At the LAK on r2SCAN geometries level, an In atom (bonded to 5 O; 3.75 Å from the defect) at an O vacancy (charge +2; the missing O was bonded to 1 In and 3 Zn; nearest metals Zn at 2.2 Å, In at 2.3 Å, Zn at 2.5 Å, Zn at 2.5 Å and Zn at 3.4 Å) in amorphous In-Ga-Zn-O (In:Ga:Zn = 3:1:2) (remark: such values missed their lab check, which had only other elements; a learned potential made the glass) shows a quadrupole coupling constant C_Q of ¹¹⁵In of 231 MHz.
At the LAK on r2SCAN geometries level, an In atom (bonded to 6 O; 3.96 Å from the defect) at an O vacancy holding one H (charge -1; as H on metal; the missing O was bonded to 2 In and 1 Ga; nearest metals In at 1.9 Å, Ga at 2.1 Å, In at 2.3 Å, Zn at 2.7 Å and Zn at 3.2 Å) in amorphous In-Ga-Zn-O (In:Ga:Zn = 2:1:1) (remark: such values missed their lab check, which had only other elements; a learned potential made the glass; it may ionize in a larger cell; metals trap two of the electrons, and in HSE06 such forms are almost never as stable as charge +1) shows a quadrupole coupling constant C_Q of ¹¹⁵In of -190 MHz.